Simulation summary

trigonal Bi2Te in P-3m1
functional: DFT-LDA
calculated occupied-unoccupied gap: 0.000 eV

chalcopyrite CdSiAs2 in I-42d, Ni substituting for Cd, 1 in 8
functional: HSE06 hybrid DFT
calculated occupied-unoccupied gap: 0.000 eV
total magnetization of the cell: 1.999 Bohr magnetons
maximum site-projected spin moment: 1.149 Bohr magnetons

rhombohedral In7P6Sb in R3m, neutral interstitial Sb, 42-atom cell
functional: DFT (PBEsol)
calculated occupied-unoccupied gap: 0.000 eV

cubic BN in F-43m, B-site Mn, 1 in 27
functional: HSE06 hybrid DFT
calculated occupied-unoccupied gap: 0.192 eV
total magnetization of the cell: 4 Bohr magnetons

trigonal W3MoS4Se2Te2 in P3m1
functional: HSE06+D3(BJ)
calculated occupied-unoccupied gap: 0.000 eV

CdSnP2 chalcopyrite, Sn-site Er, 1 in 8
functional: HSE06 hybrid DFT
calculated occupied-unoccupied gap: 0.000 eV

monoclinic Cd3Zn4O7 in Cm, neutral vacancy on the Cd sublattice (site 1 of 3), 28-atom cell
functional: MS1
calculated occupied-unoccupied gap: 0.000 eV

monoclinic MoBr4 in C2/m, neutral vacancy on the Br sublattice (site 1 of 3), 30-atom cell
functional: r2SCAN meta-GGA
calculated occupied-unoccupied gap: 0.000 eV

triclinic Ga7P2As2Sb3 in P1
functional: BLYP+D3(BJ)
calculated occupied-unoccupied gap: 0.000 eV

In3GaP2As2 in R3m, Sb substituting for As (site 3 of 4), 1 in 12
functional: r2SCAN meta-GGA
calculated occupied-unoccupied gap: 0.069 eV

orthorhombic CuInHfSe4 in Imma, Cu-site Zn, 1 in 4
functional: DFT-LDA
calculated occupied-unoccupied gap: 0.000 eV

monoclinic CdHg6Te7 in Cm
functional: DFT-LDA
calculated occupied-unoccupied gap: 0.000 eV

triclinic In5Al2Sb7 in P1, neutral Sb-on-In antisite (site 2 of 3), 42-atom cell
functional: AM05
calculated occupied-unoccupied gap: 0.026 eV

Ba3SrNb2O9 in P-3m1, Cs substituting for Ba (12-fold site), 1 in 9
functional: DFT (PBEsol)
calculated occupied-unoccupied gap: 0.000 eV

orthorhombic IrAsTe in Pmn21, neutral vacancy on the Ir sublattice, 24-atom cell
functional: r2SCAN meta-GGA
calculated occupied-unoccupied gap: 0.000 eV

pyrite-type PbO2 in Pa-3
functional: OFR2
calculated occupied-unoccupied gap: 0.000 eV

monoclinic CdHg2SeTe2 in Cm
functional: DFT-LDA
calculated occupied-unoccupied gap: 0.000 eV

Ti4AlN3 MAX phase, Al-site Ta, 25% Ta
functional: r2SCAN meta-GGA
remark: doubtful: the moment doesn't fit the electron count, so bands are partly filled on this k-mesh
calculated occupied-unoccupied gap: 0.000 eV

Na2TaVSe4 in P-6m2, Te substituting for Se (3-fold site), 1 in 16
functional: HSE06 hybrid DFT
remark: doubtful: a hybrid seldom loses a moment, so this one has probably kept a false state from its start
calculated occupied-unoccupied gap: 0.000 eV
total magnetization of the cell: 0.000 Bohr magnetons
maximum site-projected spin moment: 2.308 Bohr magnetons

rhombohedral Ga3Al5As6Sb2 in R3m, As-site Ge (site 4 of 6), 16.7% Ge
functional: DFT-LDA
calculated occupied-unoccupied gap: 0.000 eV

CeIrSb in Pnma, neutral Ce vacancy, 24-atom cell
functional: r2SCAN meta-GGA
calculated occupied-unoccupied gap: 0.000 eV

BaTi2Nb2O6 in P4/mmm
functional: HSE03
calculated occupied-unoccupied gap: 0.029 eV

WMoS2Te2 in P-3m1
functional: rVV10
calculated occupied-unoccupied gap: 0.000 eV

hexagonal H4FeNBr3 in P63, N-site S, 1 in 4
functional: HSE06 hybrid DFT
calculated occupied-unoccupied gap: 1.136 eV
total magnetization of the cell: 15 Bohr magnetons
maximum site-projected spin moment: 3.541 Bohr magnetons

C54 RuAl2, Ru-site Be, 1 in 8
functional: HSE06 hybrid DFT
calculated occupied-unoccupied gap: 0.000 eV

triclinic TiGa6AlAs8 in P1, far pair
functional: HSE06 hybrid DFT
calculated occupied-unoccupied gap: 0.357 eV

Cd3HgSeTe3 in P1, S substituting for Te (site 1 of 3), 1 in 12
functional: optB88-vdW
calculated occupied-unoccupied gap: 0.035 eV

ZnGeO3 ilmenite, Zn-site Au, 1 in 8
functional: HSE06 hybrid DFT
calculated occupied-unoccupied gap: 1.549 eV
total magnetization of the cell: 1 Bohr magnetons
maximum site-projected spin moment: 0.608 Bohr magnetons

Ta2S, sheet
functional: HSE06 hybrid DFT
calculated occupied-unoccupied gap: 0.000 eV

orthorhombic K2LiGaAs2 in Cmce, Ga-site Zn, 1 in 4
functional: r2SCANh
calculated occupied-unoccupied gap: 0.000 eV

monoclinic Mg2PbSnS4 in P2/m, neutral interstitial Sn, 32-atom cell
functional: DFT (PBEsol)
calculated occupied-unoccupied gap: 0.116 eV

Sc3In2Ga2N7 in R3m, As substituting for N (site 6 of 7), 14.3% As
functional: HSE06 hybrid DFT
calculated occupied-unoccupied gap: 0.000 eV